Calculated properties

Si₀.₅Ge₀.₅(100) (2×1) reconstruction with one Cl on each atom of the dimers, etch step (*Si)SiCl3 + H(g) → *Si• + SiHCl3(g) (H• breaking the last Si-Si back bond; once the site has reacted with 2 Cl2), periodic surface cell, 1.22 nm² in area / rev-vdW-DF2//r2SCAN+rVV10 (remark: not checked against measurements; includes the strain of a crowded layer; one random arrangement of the alloy) / adsorption energy of the reactant in the initial state, negative when bound: -0.07 eV
hydroxylated α-quartz SiO₂(0001) (9.7 geminal silanols/nm²), etch step (*O)SiF3 + H2(g) → *OH + SiHF3(g) (H2 breaking the last Si-O back bond; once the site has reacted with 1 HF), simulation box with 1.44 nm² in-plane area / HSE06-D3(BJ)//r2SCAN+rVV10 (remark: not checked against measurements) / energy of adsorption before reaction (negative = favourable): -0.10 eV / E_rxn (non-interacting products minus non-interacting reactants): 0.93 eV / reaction energy ΔEr (free reactants to adsorbed products, desorption excluded): 0.53 eV / desorption energy of the gas-phase product: 0.40 eV
clean Si(001)-(2×1), reaction GeH3Cl(g) → GeH3* + Cl* (dissociative adsorption; the two halves go to facing atoms of two dimer rows) at whichever two nearby dimer atoms give the lowest path (bare Si and bare Si), slab model with a 2.36 nm² lateral cell / HSE06-D3(BJ)//r2SCAN+rVV10 (remark: not checked against measurements) / ΔE_ads before reaction (negative if bound): -0.78 eV / best-site reaction energy, separated reactants to product (best of the sites found): -2.81 eV
OH-terminated α-Al₂O₃(0001) with a bridging-OH coverage of 15.3 per nm², reaction O-H* + MoCl5 → O-MoCl4* + HCl (first ligand exchange), slab model with a 1.37 nm² lateral cell / r2SCAN+rVV10 (remark: not checked against measurements) / ΔE_ads before reaction (negative if bound): -1.27 eV / reaction energy with both reactants and products at infinite separation: -1.19 eV / E_rxn at the most stable site found (separated products vs. separated reactants): -1.25 eV / E(adsorbed products) − E(separated reactants), before desorption: -1.66 eV / desorption energy of the gaseous product: 0.47 eV